DFT results

CaMg2AsSb [P3m1], neutral Mg vacancy (4-fold site), 45-atom cell, from the pure elements | HSE (remark: doubtful: it includes the strain energy of another functional's geometry) | formation enthalpy 3.10 eV
HfPtPd2 [Cmcm], neutral vacancy on the Pd sublattice (V(Pd)), cell size N_atoms = 32 | HSE | D(E) averaged from about 0.4 eV below to about 0.4 eV above E_F 0.235 states/eV per atom
Cr2CoB2 [P4/mbm], (101) surface, 7.8 Å film | HSE | net magnetization 1.20 Bohr magnetons per atom
Hf3AlC2 MAX phase [P63/mmc] | GGA-PBEsol | D(E) averaged from about 0.4 eV below to about 0.4 eV above E_F 0.255 states/eV per atom